At the r2SCAN+U level, Fe3Br5F2 (P2/m) shows a theoretical least direct gap of 1.35 eV.
According to hybrid DFT (HSE06), vacancy-ordered double perovskite Rb2PdCl6 has a theoretical least direct gap of 2.29 eV.